Calculated properties

Compound	Case	Functional	Distance from Cu to O (the nearest O among the neighbors of Cu and of its starting site) [Å]	Stretching force constant between Cu and O (the nearest O among the neighbors of Cu and of its starting site) [eV/Å²]	Distance from Cu to O (the 2nd nearest O among the neighbors of Cu and of its starting site) [Å]	Stretching force constant between Cu and O (the 2nd nearest O among the neighbors of Cu and of its starting site) [eV/Å²]	Distance from Cu to O (the 3rd nearest O among the neighbors of Cu and of its starting site) [Å]	Stretching force constant between Cu and O (the 3rd nearest O among the neighbors of Cu and of its starting site) [eV/Å²]
baddeleyite-type HfO2	copper at the hafnium position (Cu_Hf), spin-1/2 defect with net charge -2, Cu in an off-center position	DFT (PBEsol)	1.89	7.9	1.92	6.5	1.94	5.8